r²SCAN+rVV10 gives HCOOH on mono-F-terminated Si(100)-(2×1), both dimer atoms carrying one F each (coverage 0.85 per nm², intact) (remark: at best metastable, as a reacted form is lower in r2SCAN+rVV10) a Bader net charge on the adsorbed molecule or its fragments of 0.02 e and an adsorption-induced change in vacuum level, ΔE_vac of -0.40 eV. r²SCAN+rVV10 gives B2H6 adsorbed on fluorinated bixbyite In2O3(111), with 3.4 bridging F per nm² (coverage 0.56 per nm², intact) (remark: at best metastable, as a reacted form is lower in r2SCAN+rVV10) a Bader net charge on the adsorbed molecule or its fragments of 0.05 e and an adsorption-induced change in vacuum level, ΔE_vac of -0.25 eV. r²SCAN+rVV10 predicts that atomic N adsorbed on bare tetragonal W2N(001), of the β-Mo2N type (coverage 0.68 per nm²) (remark: the surface is metastable, as it has a lower form) has a Bader net charge on the adsorbed molecule or its fragments of -1.31 e, a work function change upon adsorption of 0.06 eV and an absolute Hirshfeld spin moment of the adsorbate of 0.00 Bohr magnetons. rev-vdW-DF2 gives adsorbed SiH2I2 on Si-terminated NbSi2(10-12) carrying 5.2 pre-adsorbed I per nm² (1.53 nm² cell) (remark: the surface itself rearranges) a net adsorbate charge (Bader partitioning of the electron density) of 0.02 e, an adsorption-induced work function change of -0.03 eV and a wavenumber of the stiffest harmonic adsorbate mode of 2204 cm-1. rev-vdW-DF2 gives adsorbed H2 on Si-terminated NiSi2(111) carrying 7.8 pre-adsorbed H per nm² (1.15 nm² cell) a net adsorbate charge (Bader partitioning of the electron density) of -0.01 e, an adsorption-induced work function change of -0.01 eV and a wavenumber of the stiffest harmonic adsorbate mode of 4287 cm-1. rev-vdW-DF2 predicts that SiH2I2 on the Si-terminated (112) surface of tetragonal MoSi2 bearing 2.4 (CH3)3CN species per nm² (1.65 nm² cell) has a net adsorbate charge (Bader partitioning of the electron density) of 0.01 e, an adsorption-induced work function change of 0.22 eV and a wavenumber of the stiffest harmonic adsorbate mode of 2203 cm-1. r²SCAN+rVV10 predicts that HfCp2Me2 adsorbed on bare θ-TaN(0001), ending in Ta (coverage 1.12 per nm², intact) (remark: partly dissociated, with a bond stretched by over 18%; the surface is metastable, as it has a lower form; at best metastable, as a reacted form is lower in r2SCAN+rVV10) has a Bader net charge on the adsorbed molecule or its fragments of -3.37 e and a work function change upon adsorption of -2.01 eV. rev-vdW-DF2 predicts that SiH3SiH2SiH2 adsorbed on the Ni/Si-terminated (111) surface of NiSi at an acetylacetonate precoverage of 1.9 nm⁻² (1.54 nm² cell, acac: acetylacetonate) has a net adsorbate charge (Bader partitioning of the electron density) of -0.11 e, an adsorption-induced work function change of 0.03 eV and a wavenumber of the stiffest harmonic adsorbate mode of 2173 cm-1. rev-vdW-DF2 predicts that cyclohexa-1,3-diene on Mo(110) bearing 3.6 preadsorbed N(CH3)2 per square nanometre (1.12 nm² cell, chd: 1,3-cyclohexadiene) (remark: the layer rearranges into a higher form than its reference, and a lower one may exist) has a net adsorbate charge (Bader partitioning of the electron density) of -1.02 e, an adsorption-induced work function change of -0.07 eV and a wavenumber of the stiffest harmonic adsorbate mode of 3057 cm-1. r²SCAN+rVV10 predicts that SiH2(NHtBu)2 adsorbed on hydroxylated β-Ga2O3(010), with 5.8 terminal OH and 5.8 bridging OH per nm² (coverage 0.49 per nm², intact) has a Bader net charge on the adsorbed molecule or its fragments of 0.08 e and an adsorption-induced change in vacuum level, ΔE_vac of -0.23 eV. rev-vdW-DF2 predicts that (CH3)2NNH2 adsorbed on Ir(111) precovered with 1.9 (Cp) per nm² (1.61 nm² cell) (remark: the layer has a lower arrangement that the search missed) has a net adsorbate charge (Bader partitioning of the electron density) of 0.16 e, an adsorption-induced work function change of -0.21 eV and a wavenumber of the stiffest harmonic adsorbate mode of 3198 cm-1. r²SCAN+rVV10 predicts that EtOH adsorbed on β-Si3N4(10-10) with 4.5 NH2 and 4.5 NH per nm² (coverage 0.76 per nm², intact) has a Bader net charge on the adsorbed molecule or its fragments of -0.05 e and an adsorption-induced change in vacuum level, ΔE_vac of 0.15 eV.